Simulation summary

Fe₁₄MnCo (space group I4/mmm, tetragonal) by MACE-MPA-0 (machine-learned potential) → shear modulus (Hill average) 92.14 GPa, Young's modulus (Hill average) 236.6 GPa, elastic constant C11 259.1 GPa, elastic constant C12 144.4 GPa, elastic constant C13 143.3 GPa, elastic constant C33 262.8 GPa
C₄H₁₂Al₂B₁₂Cl₁₂ (space group P2₁/c, monoclinic), at 3 GPa by HSE06+D3 → longest distance from B to its first shell of neighbours 1.798 Å, change in volume -17.02 %
Ni₃Sb₄ (space group C2/m, monoclinic), at 7.5 GPa by PBEsol+DMFT → largest lasting moment of a d shell in the paramagnet 0.043 μB, largest instantaneous moment of a d shell 0.951 μB, mass enhancement of the quasiparticles 1.151
C54 RuAl₂ by HISS → bulk modulus 198 GPa
palladium monosilicide (space group Pm-3m, cubic) by HISS → computed band gap 0.00 eV [experiment: PdSi (B31, Pnma): band gap = 0 eV (a metal, no gap)]
ScPd5Al4 (space group P4/mmm) by rev-vdW-DF2 → density of states within about 0.2 eV of the Fermi level 0.430 states/eV per atom
SiGeSb₂Se₆ (space group R-3, rhombohedral), R-3 order with 0% unlike pairs by r²SCAN+rVV10 (remark: doubtful: it includes the strain energy of another functional's geometry) → formation energy -0.32 eV/atom
NbCo₃B₂ (space group P6/mmm, hexagonal) by PET-OMat-S (machine-learned potential) → volume 9.9 Å³/atom
In5PSb4 (space group Cmmm), at 3 GPa by HSE06 → computed band gap 0.00 eV
HgCd₃Zn₄Te₈ (space group R3m, rhombohedral), +3.6% shear strain between [0001] and [1-100] by HSE06 → mean distance to the nearest neighbour 2.703 Å, shortest distance from Zn to its first shell of neighbours 2.657 Å, longest distance from Zn to its first shell of neighbours 2.723 Å
Zr3Ti3Pb2 (space group P-6m2) by MACE-MPA-0 (machine-learned potential) → volume 20.8 Å³/atom
Mn7Si (space group Fm-3m) by PBEsol+DMFT → largest lasting moment of a d shell in the paramagnet 3.393 μB, largest instantaneous moment of a d shell 3.589 μB
CuHg2GaSe3S (space group Cc) by rev-vdW-DF2 → computed band gap 0.00 eV
SrAuAs (space group P-6m2) by PET-OMAD-S (machine-learned potential) → bulk modulus 61 GPa
V3FeCo4 (space group I4/mmm), at 2.5 GPa by PBEsol (remark: doubtful) → magnetic moment 0.00 μB/atom
Pb₄SnSe₂Te₃ (space group Imm2, orthorhombic), +3% biaxial strain in the (010) plane by HSE06 → volume 33.8 Å³/atom